{"compound": "CoFr2F6", "space_group": "No. 225", "method": "r2SCAN+U", "convex hull distance ΔE_hull [meV atom⁻¹]": 0.0, "density ρ [g/cm³]": 5.44, "SOC-corrected formation energy [eV per atom]": -2.475}
{"compound": "VK2CsF6", "space_group": "No. 14", "method": "r2SCAN+U", "⟨V_Bader⟩(Cs) [Å³]": 35.8, "⟨V_Bader⟩(K) [Å³]": 19.7, "⟨V_Bader⟩(V) [Å³]": 7.8, "⟨V_Bader⟩(F) [Å³]": 16.5}